Simulation summary

1. Si(100)-(2×1), with one H on each dimer atom, etch step (*Si)2(*SiH)SiCl + Cl(g) → Si-Cl-Si, with the radical bridging the two atoms whose bond has parted (Cl• breaking the Si-Si dimer bond), 1.18 nm² cell: r²SCAN+rVV10 (remark: its electronic state is in doubt) Si-Cl distance of the newly formed bond in the product 2.33 Å
2. OH-terminated SiO₂(101) (α-cristobalite, single silanols, 4.9 OH nm⁻²), etch step (*O)3Si(CH3) + HCl(g) → (*O)3SiCl + CH4(g) (HCl replacing CH3), supercell cross-section 1.63 nm²: r²SCAN+rVV10 product Si-Cl bond length (new bond) 2.02 Å